Simulation summary

K3Cl2Br (space group P-3m1), neutral Cl_Br, 36-atom cell, chemical potentials of the pure elements by vdW-DF-cx (remark: doubtful: it includes the strain energy of another functional's geometry) → formation enthalpy -0.27 eV
SrGa2 intermetallic (space group P6/mmm), neutral O_i, in the strontium-rich limit, using a cell of 24 atoms by GGA-PBEsol → formation enthalpy -3.31 eV
NbS2Cl2 (space group C2/m), neutral S_Cl, 30-atom cell, chemical potentials of the pure elements by PBE+D3(BJ) → formation enthalpy 1.59 eV
In2CTe (space group R3m), neutral V_In (3-fold site), 28-atom supercell, -1% in-plane biaxial strain, (0001)-oriented in the ordered crystal's frame, pure-element reservoirs by GGA-PBE (remark: doubtful) → formation enthalpy 3.36 eV
AgCuAl3 intermetallic (space group P3m1), neutral Cu_Ag, 30-atom cell, chemical potentials of the pure elements by r²SCAN → formation enthalpy -0.59 eV
mercury zinc arsenide HgZn4As3 (space group P4/mmm), neutral Hg_i, 32-atom cell, chemical potentials of the pure elements by WC (remark: doubtful: it includes the strain energy of another functional's geometry) → formation enthalpy 1.13 eV
MoRe3S4Te4 (space group R3m), neutral Re interstitial, 48-atom cell, from the pure elements by PET-OMAD-S (machine-learned potential) → formation enthalpy 3.95 eV
BaInBO3F2 (space group P-62c), neutral B vacancy, 48-atom cell, from the pure elements by r²SCAN (remark: doubtful: it includes the strain energy of another functional's geometry) → formation enthalpy 10.90 eV
Mg6AuAg (space group P4/mmm), neutral Mg-on-Au antisite, 32-atom cell, from the pure elements by GGA-PBEsol → formation enthalpy 1.74 eV
ordered Ta0.8Nb0.2N (space group P-6m2), neutral V_Ta (site 1 of 2), 40-atom cell, chemical potentials of the pure elements by GGA-PBEsol → formation enthalpy 3.94 eV
TeSe2 (space group P43212), neutral V_Te, in the selenium-rich limit, using a cell of 24 atoms by GGA-PBEsol (remark: doubtful: it includes the strain energy of another functional's geometry) → formation enthalpy 1.14 eV
Hf6ZrTiC2N6 (space group Pm), neutral C_N (site 1 of 6), 32-atom cell, chemical potentials of the pure elements by GGA-PBEsol (remark: doubtful: it includes the strain energy of another functional's geometry) → formation enthalpy 1.97 eV
PbCdSSe (space group R3m), neutral S-on-Se antisite, 28-atom cell, from the pure elements by LDA → formation enthalpy -0.27 eV
Cd2Zn3SeTe4 (space group Cm), neutral Zn-on-Cd antisite (next to 3 Se and 1 Te), 30-atom cell, from the pure elements by LDA (remark: doubtful: it includes the strain energy of another functional's geometry) → formation enthalpy 0.01 eV
GeSb2Te4, neutral Sb vacancy (site 1 of 2) in a sheet, 28-atom cell, from the pure elements by MACE-MPA-0 (machine-learned potential) → formation enthalpy 0.73 eV
strontium hafnium selenide SrHfSe6, neutral V_Se (4-fold site) in a sheet, 32-atom cell, chemical potentials of the pure elements by r²SCAN (remark: doubtful: it includes the strain energy of another functional's geometry) → formation enthalpy 0.33 eV